compound & case & functional & remark & initial-state In 1s core-level shift (CLS) from the mean In binding energy in the defect-free film [eV] & initial-state In 1s core-level binding energy shift relative to the same atom in the defect-free structure [eV] \\
\hline
amorphous In-Ga mixed oxide with a molar In-to-Ga ratio of 2:1 & In atom (bonded to 6 O; 3.79 Å from the defect) at interstitial H (charge -1; as a hydroxyl; nearest metals In at 2.5 Å, Ga at 2.7 Å, In at 2.8 Å, In at 2.8 Å and Ga at 2.9 Å) & r²SCAN & not checked against measurements; a learned potential made the glass; it may ionize in a larger cell; metals trap two of the electrons, and in HSE06 such forms are almost never as stable as charge +1; includes a lasting rearrangement of the glass; without the cell's charged background, about 0.2 eV higher per unit of positive charge; with the core hole its sign may differ & 0.16 & -0.22 \\
amorphous In-Ga-Zn oxide (In:Ga:Zn = 1:4:1) & In atom (bonded to 5 O; 3.96 Å from the defect) at an O vacancy (charge 0; the missing O was bonded to 1 In and 2 Ga; nearest metals Ga at 1.8 Å, In at 1.8 Å, Ga at 2.6 Å, Ga at 3.3 Å and Ga at 3.3 Å) & r²SCAN & not checked against measurements; a learned potential made the glass; with the core hole its sign may differ & -0.35 & 0.01 \\